Calculated properties

LDA on rescaled PBEsol geometries run on Ni in Fm-3m, close-packed B-type step (triangular microfacet) on the (111) surface, obtained from the unreconstructed stepped (775) surface with single-layer steps and 13.4 Å terraces (remark: such dipoles came out smaller than the few measured ones) finished: step dipole moment per period (positive if it lowers the work function) = 0.167 D